DFT results

| Compound | System | Functional | Remark | Result |
|---|---|---|---|---|
| OH-terminated amorphous HfO2 (6.7 OH nm⁻²) | reaction O-H* + HfCp(OMe)3 → O-Hf(OMe)3* + CpH (HfCp(OMe)3 = (cyclopentadienyl)trimethoxohafnium) at a full inhibitor layer of bis(dimethylamino)dimethylsilane (bound by SiMe2(NMe2)2 + H* → SiC4H12N* + C2H7N; 1.7 per nm²), 1.19 nm² supercell | ωB97M-V//r²SCAN+rVV10 | not checked against measurements; one patch of a glass that a learned potential made | transition-state energy (relative to the separated reactants) 0.08 eV; activation barrier (from the adsorbed state) 1.03 eV; shift of the transition-state energy by the inhibitor (inhibited less uninhibited surface, each at its best site) 1.59 eV; reaction energy (from the separated reactants to the adsorbed products) -2.10 eV; reaction energy (from the separated reactants to the separated products) -1.61 eV |
| a-Si3N4 surface bearing 4.3 NH2 groups and 4.3 NH groups per nm² | reaction [C5HF6O2]* + Ru(EtCp)2 → EtCp* + [C5HF6O2]Ru(EtCp) (Ru(EtCp)2 = bis(ethylcyclopentadienyl)ruthenium) at a full inhibitor layer of hexafluoroacetylacetone (enol) (bound by Hhfac + NH2* → C5HO2F6* + NH3; 1.7 per nm²), 1.16 nm² supercell | optB88-vdW//r²SCAN+rVV10 | not checked against measurements; from a constrained structure, not a true saddle; its edge-sharing tetrahedra may be unusually reactive; one patch of a glass that a learned potential made; the slab has a lower form | transition-state energy (relative to the separated reactants) 4.10 eV; activation barrier (from the adsorbed state) 5.01 eV |
| bare Cu(111) | reaction Hf(MeCp)2Me(OMe) → Hf(MeCp)2(OMe)* + Me* (Hf(MeCp)2Me(OMe) = methoxo(methyl)bis(methylcyclopentadienyl)hafnium) at a full inhibitor layer of butylphosphonic acid (bound by BuPO3H2 → PC4H10O3* + ½ H2; 5.4 per nm²), 1.48 nm² cell | rev-vdW-DF2//r²SCAN+rVV10 | not checked against measurements; a surface atom is drawn up, over an unknown barrier; from a constrained structure, not a true saddle; the inhibitors move aside, over an unknown barrier; the top may be a constrained point on the way into the layer | transition-state energy (relative to the separated reactants) 2.53 eV; shift of the transition-state energy by the inhibitor (inhibited less uninhibited surface, each at its best site) 2.81 eV |
| bare Ru(0001) | reaction [C6H13S]* + Ru(tmm)(CO)3 → [C6H13S]Ru(tmm)(CO)2* + CO (Ru(tmm)(CO)3 = tricarbonyl(trimethylenemethane)ruthenium) at a full inhibitor layer of hexanethiol (bound by HexSH → C6H13S* + ½ H2; 5.7 per nm²), less one molecule per cell,, 1.57 nm² cell | rev-vdW-DF2//r²SCAN+rVV10 | not checked against measurements; from a constrained structure, not a true saddle | transition-state energy (relative to the separated reactants) 2.22 eV; activation barrier (from the adsorbed state) 2.72 eV |
| W (110), bare | reaction RuCp2 → Ru(C5H5)* + C5H5* (RuCp2 = bis(cyclopentadienyl)ruthenium), 1.13 nm² supercell | r²SCAN+rVV10 | this method missed its lab check on barriers; a higher saddle may lie on the way; crowded by its periodic images | transition-state energy (relative to the separated reactants) -3.63 eV; largest barrier from a minimum on the path itself 0.54 eV |
| Cu2O(100) model of the Cu native oxide, with 5.6 bridging OH sites per nm² | reaction Ru(EtCp)2 → C14H17Ru* + H* (by C-H scission, and then H2O leaves to the gas; Ru(EtCp)2 = bis(ethylcyclopentadienyl)ruthenium) at a full inhibitor layer of ethanol (bound by EtOH + OH* → C2H5O* + H2O; 5.6 per nm²), less one molecule per cell,, 1.43 nm² supercell | HSE06-D3(BJ)//r²SCAN+rVV10 | not checked against measurements; from a constrained structure, not a true saddle; the highest top is that of the by-product's leaving | transition-state energy (relative to the separated reactants) 1.32 eV; activation barrier (from the adsorbed state) 2.10 eV; energy of an earlier top, at which the bonds change (relative to the separated reactants) 0.88 eV |
| Mo (110), bare | reaction [C5H7O2]* + Mo(cht)(CO)3 → [C5H7O2]Mo(cht)(CO)2* + CO (Mo(cht)(CO)3 = tricarbonyl(cycloheptatriene)molybdenum) at a full inhibitor layer of acetylacetone (enol) (bound by Hacac → C5H7O2* + ½ H2; 3.3 per nm²), 1.54 nm² supercell | rev-vdW-DF2//r²SCAN+rVV10 | not checked against measurements; an unconfirmed saddle | transition-state energy (relative to the separated reactants) 1.68 eV; activation barrier (from the adsorbed state) 2.26 eV |
| borophosphosilicate glass with three B and two P to 14 Si (modelled as Si28B6P4O75) | reaction B-O + NH3 → B-NH2 + H-O of one molecule with one B-O bond, at one 1.36 Å bond picked as typical, with the attacked B bonded to 3 O, and the leaving O to 1 B and 1 Si at an angle of 127° to the bond | rev-vdW-DF2 on r²SCAN+rVV10 geometries | barely checked against measurements; the glass is a bond-switching model; probably about 0.2 eV too low, to judge by coupled cluster on molecules | transition-state energy (relative to the free gas and the empty glass) 0.93 eV; activation barrier (from the molecule's lowest state beside the bond) 1.67 eV |
| bare TiN(100) slab | reaction [C2H5O]* + Mo(PhEt)2 → [C2H5O]Mo(PhEt)* + PhEt (Mo(PhEt)2 = bis(ethylbenzene)molybdenum) at a full inhibitor layer of ethanol (bound by EtOH → C2H5O* + ½ H2; 6.7 per nm²), 1.78 nm² supercell | rev-vdW-DF2//r²SCAN+rVV10 | not checked against measurements; from a constrained structure, not a true saddle | transition-state energy (relative to the separated reactants) 3.08 eV |
| OH-terminated amorphous Al2O3 (7.2 OH nm⁻²) | reaction MoOF4 → MoOF3* + F* at a full inhibitor layer of bis(dimethylamino)dimethylsilane (bound by SiMe2(NMe2)2 + H* → SiC4H12N* + C2H7N; 1.8 per nm²), 1.11 nm² supercell | rev-vdW-DF2//r²SCAN+rVV10 | not checked against measurements; one patch of a glass that a learned potential made; the slab has a lower form; the top may be a constrained point on the way into the layer | transition-state energy (relative to the separated reactants) -0.09 eV; shift of the transition-state energy by the inhibitor (inhibited less uninhibited surface, each at its best site) 0.34 eV |
| a-SiOₓ (x = 1.75, Si40O70 model) | reaction Si-O + NH3 → Si-NH2 + H-O of one molecule with one Si-O bond, one bond selected for low ETS, r = 1.63 Å, CN(attacked Si) = 4 O, CN(leaving O) = 2 Si, θ(Si–O–Si) = 137° | PBE0-D3(BJ) on r²SCAN+rVV10 geometries | barely checked against measurements; the glass is a bond-switching model; probably about 0.2 eV too low, to judge by coupled cluster on molecules | transition-state energy (relative to the free gas and the empty glass) 0.40 eV; activation barrier (from the molecule's lowest state beside the bond) 1.00 eV |
| Si(100)-(2×1), with one H on each dimer atom | reaction Si-H* + Ru(tmm)(CO)3 → Si-Ru(CO)3(tmm·H)* (Ru(tmm)(CO)3 = tricarbonyl(trimethylenemethane)ruthenium) at a full inhibitor layer of butylphosphonic acid (bound by BuPO3H2 + H* → PC4H10O3* + H2; 5.1 per nm²), less one molecule per cell,, 1.18 nm² cell | rev-vdW-DF2//r²SCAN+rVV10 | not checked against measurements; a surface atom is drawn up, over an unknown barrier; from a constrained structure, not a true saddle; other bonds change too | transition-state energy (relative to the separated reactants) 5.17 eV; activation barrier (from the adsorbed state) 5.67 eV; shift of the transition-state energy by the inhibitor (inhibited less uninhibited surface, each at its best site) 3.99 eV |